First-principles data

Ag3SiS4 in Pmn21, #31 by DFT-r2SCAN => spectral position of the reflectivity minimum 730 nm, reflectance at the dip 7 %
VCr2Fe in F-43m, #216 by DFT-r2SCAN => spectral position of the reflectivity minimum 400 nm, reflectance at the dip 50 %